compound; space group; case; method; remark; result
WMo2SnS8; P3m1; neutral S vacancy (site 2 of 8), 36-atom cell; r2SCAN+rVV10; -; DOS within ~0.4 eV of EF 0.138 states/eV per atom
YMn7O12; Im-3; -; r²SCAN; not the ground state; "DOS within ~0.4 eV of EF 0.172 states/eV per atom; spin polarization near the Fermi level 96.85 %; maximum site-projected spin moment 3.930 μ_B"
C15 NbCr2; Fd-3m; -; HSE03; -; DOS within ~0.4 eV of EF 0.763 states/eV per atom
MnAuZn6; P4/mmm; Ag substituting for Zn (next to 4 Mn and 8 Zn), 16.7% Ag; r²SCAN; -; "DOS within ~0.4 eV of EF 0.306 states/eV per atom; spin polarization near the Fermi level -28.19 %; net magnetic moment of the simulation cell (spin only) 3.742 μ_B; maximum site-projected spin moment 3.784 μ_B"
Ca3ReO6; P21/c; Ta substituting for Re, 1 in 4; r2SCAN+D3(BJ); -; "DOS within ~0.4 eV of EF 0.239 states/eV per atom; spin polarization near the Fermi level 72.57 %; net magnetic moment of the simulation cell (spin only) 2 μ_B; maximum site-projected spin moment 0.394 μ_B"
LaRh3Ga2; P6/mmm; Ba substituting for La, 1 in 6; HSE; -; DOS within ~0.4 eV of EF 0.382 states/eV per atom
Ba2Ag4BiAs3; P-4m2; neutral Kr interstitial, 30-atom cell; GGA-PBEsol; -; DOS within ~0.4 eV of EF 0.268 states/eV per atom
ZrSiGe; Pm; -; r2SCAN+SOC; -; "DOS within ~0.4 eV of EF 0.285 states/eV per atom; ΔE_mix vs. Cmcm ZrSi2 and Cmcm ZrGe2 16.03 meV per atom"
La3NiIr2Zn3; P-62m; -; optB88-vdW; -; DOS within ~0.4 eV of EF 0.572 states/eV per atom
CdI2-type TiTe2; -; -; r²SCAN; -; DOS within ~0.4 eV of EF 0.462 states/eV per atom
Hf4N5; I4/m; -; GAM; -; DOS within ~0.4 eV of EF 0.189 states/eV per atom
Pt5Se9Te; P3m1; neutral Se-on-Pt antisite (site 3 of 5), 60-atom cell; rev-vdW-DF2; -; DOS within ~0.4 eV of EF 0.265 states/eV per atom
La8Rh3Co; R-3m; neutral La vacancy (next to 3 Rh), 24-atom cell; r2SCAN+rVV10; doubtful: it relaxed to a cell whose proportions differ from the given one's by over 8%; DOS within ~0.4 eV of EF 0.874 states/eV per atom
Ti2CuAl3; P63/mmc; neutral Ti-on-Al antisite, 36-atom cell; GGA-PBEsol; -; "DOS within ~0.4 eV of EF 0.825 states/eV per atom; spin polarization near the Fermi level -7.42 %; net magnetic moment of the simulation cell (spin only) 4.787 μ_B; maximum site-projected spin moment 0.382 μ_B"
Ba5Ag2Sn; Fmmm; neutral Ba vacancy (site 1 of 3), 32-atom cell; HSE; -; DOS within ~0.4 eV of EF 0.736 states/eV per atom
Ir2Co2PtAl5; P-1; Pb substituting for Al (next to 6 Al, 3 Co, 4 Ir and 1 Pt), 1 in 15; LDA; -; DOS within ~0.4 eV of EF 0.374 states/eV per atom